With r2SCAN, we obtain for cubic Ag3ReO4Se in P213 a calculated density of 6.22 g/cc, an energy relative to competing phases of 51 meV atom⁻¹ and a crystal binding energy relative to isolated atoms of 4.24 eV atom⁻¹.
With r²SCAN+rVV10, we obtain for monoclinic Ru2GaAs in P21 a calculated density of 10.09 g/cc, an energy relative to competing phases of 56 meV atom⁻¹ and a crystal binding energy relative to isolated atoms of 5.16 eV atom⁻¹.
With r²SCAN+U, we obtain for orthorhombic Cr2WO6 in Pbcn a calculated density of 6.91 g/cc and an energy relative to competing phases of 19 meV atom⁻¹. As measured, Cr2WO6 (P42/mnm) has a density of 6680 kg/m³, or 6.68 g/cm³.
Calculations on trigonal Ba3PaTa5O18 in P321 with r2SCAN yield a calculated density of 6.99 g/cc, an energy relative to competing phases of 34 meV atom⁻¹ and a crystal binding energy relative to isolated atoms of 7.16 eV atom⁻¹.
Calculations on monoclinic PdPtF8 in C2 with r²SCAN+rVV10 yield a calculated density of 6.19 g/cc, an energy relative to competing phases of -8 meV atom⁻¹ and a crystal binding energy relative to isolated atoms of 3.20 eV atom⁻¹.
Calculations on rhombohedral K3WO5 in R-3m with r2SCAN yield a calculated density of 3.43 g/cc and a crystal binding energy relative to isolated atoms of 4.82 eV atom⁻¹.
Calculations on triclinic BaNiP2O7 in P-1 with r²SCAN+U yield a calculated density of 4.30 g/cc and an energy relative to competing phases of -4 meV atom⁻¹.
Calculations on Ga12SbAs2P9 in Cm with r²SCAN+rVV10 yield a calculated density of 4.55 g/cc, an energy relative to competing phases of 37 meV atom⁻¹ and a crystal binding energy relative to isolated atoms of 3.66 eV atom⁻¹.
With r2SCAN, we obtain for V9Mn8Fe2 in I4/mmm a calculated density of 6.77 g/cc, an energy relative to competing phases of 1 meV atom⁻¹, a crystal binding energy relative to isolated atoms of 4.27 eV atom⁻¹ and a DOS at EF of 0.49 per eV per atom.
With r2SCAN, we obtain for rhombohedral TiV2Au2C2 in R-3m a calculated density of 10.65 g/cc, an energy relative to competing phases of 33 meV atom⁻¹, a crystal binding energy relative to isolated atoms of 5.71 eV atom⁻¹ and a DOS at EF of 0.40 per eV per atom.
Calculations on trigonal TiW7Se8S8 in P3m1 with r²SCAN+D4 yield a calculated density of 7.86 g/cc, an energy relative to competing phases of 61 meV atom⁻¹ and a DOS at EF of 0.18 per eV per atom.
With HSE06, we obtain for triclinic SrCeGd11Cu3O24 in P1 a calculated density of 7.58 g/cc and an energy relative to competing phases of 61 meV atom⁻¹.
With r2SCAN, we obtain for orthorhombic Cs3ScAs2 in Ibam a calculated density of 4.01 g/cc, an energy relative to competing phases of -28 meV atom⁻¹ and a crystal binding energy relative to isolated atoms of 2.82 eV atom⁻¹.
Calculations on monoclinic Pb2MgZn7Sn2O8 in Cm with r2SCAN yield a calculated density of 6.54 g/cc, an energy relative to competing phases of 145 meV atom⁻¹, a crystal binding energy relative to isolated atoms of 3.64 eV atom⁻¹ and a DOS at EF of 0.10 per eV per atom.
Calculations on orthorhombic InSn2Te2I in Cmcm with r²SCAN+rVV10 yield a calculated density of 6.15 g/cc, an energy relative to competing phases of 41 meV atom⁻¹ and a crystal binding energy relative to isolated atoms of 3.00 eV atom⁻¹.
Calculations on TaMo5Te8 in P31 with r2SCAN yield a calculated density of 7.50 g/cc, an energy relative to competing phases of 21 meV atom⁻¹, a crystal binding energy relative to isolated atoms of 4.18 eV atom⁻¹ and a DOS at EF of 0.66 per eV per atom.